1. wet-etch step in which aqueous F⁻ breaks the Ge-Si bond of the SiGe cluster model GeH(SiH3)F-SiH3, 3 further explicit waters, etchant at 1 mol/L, associative path: LC-ωPBE-D3(BJ)/SMD//B3LYP-D4 (remark: this method missed its lab check; no saddle was found, so a constrained structure stands in for it) Gibbs energy of the second transition state relative to the separated reactants (Ge-O forms and Ge-Si breaks, 25 °C) 162.4 kJ/mol
2. B-O bond-breaking step in the acid hydrolysis of borosilicate glass by aqueous H3O⁺ (cluster model B(OH)2-OSi(OH)3), 1 further explicit water, etchant at 1 mol/L, associative path: ωB97M-V/C-PCM//B3LYP-D4 (remark: this method missed its lab check; in ωB97M-V/SMD it lies below a neighboring minimum, so is no barrier from that side; with so few waters the separated reactants lie too high, so the etchant seems too reactive) Gibbs energy ΔG of transition state 2 (transfer of hydrogen) relative to the infinitely separated reactants at 25 °C 66.4 kJ mol⁻¹